Calculated properties

- W4Rh5Zn(110) (P4/mmm, no. 123), 7.8 Å film: LDA E_vac − E_F 4.64 eV
- Ba4MgCd3 (Im-3m, no. 229): HSE06 density of states N(E) averaged over approximately E_F ± 0.4 eV 0.787 states/eV per atom, modulus of rigidity (Hill average) 13.83 GPa, VRH Young's modulus 33.06 GPa, highest Γ-point phonon frequency of the simulation cell 143.3 1/cm, ΔH_mix relative to BaMg (Pmma) and BaCd (Pmma) 4.967 meV/atom, VRH Poisson's ratio 0.195
- wurtzite BeO (P6_3mc, no. 186): PBEsol+D3(BJ) computed largest spacing between adjacent energy levels near the Fermi level 7.608 eV, computed energy gap between occupied and unoccupied states 7.608 eV [measured: band gap 10.6 eV]
- GaAl2B2As5(11-20) (R3m, no. 160), 3.8 Å film: PBEsol ionization energy 5.43 eV
- Y6PdBi2 (P-62m, no. 189): HSE12s computed bandgap 0.00 eV
- CdZnSSe(110) (Pmn2_1, no. 31), 14.0 Å film: r2SCAN+SOC electron affinity χ 4.12 eV
- Ta2Mo (P4/nmm, no. 129): SevenNet-l3i5 (machine-learned potential) cell volume per atom 17.4 Å3/atom
- Zr2GaSb3 (P-4m2, no. 115), neutral Sb-site vacancy (9-fold site), 24-atom cell, from the pure elements: r2SCAN+rVV10 (remark: doubtful: it includes the strain energy of another functional's geometry) defect formation enthalpy ΔH_f 2.97 eV